Within N12, a (001)-oriented BeLiN surface (No. 14) (thickness t = 7.1 Å) is found to have a γ_surf of 2.5 J/m2.

The (110) surface of MgRuRhSi (F-43m) (10.5 Å film) was studied in AM05 (remark: doubtful: it includes the strain energy of another functional's geometry), where its γ_surf equals 2.1 J/m2.

Within PBEsol, a (001)-oriented Ti6CO2 surface (No. 58) (thickness t = 13.3 Å) is found to have a γ_surf of 2.1 J/m2.

a (11-20)-oriented Y2Cs2S3Te surface (No. 156) (thickness t = 10.3 Å) was studied in vdW-DF2 (remark: doubtful: it includes the strain energy of another functional's geometry), where its γ_surf equals 0.5 J/m2.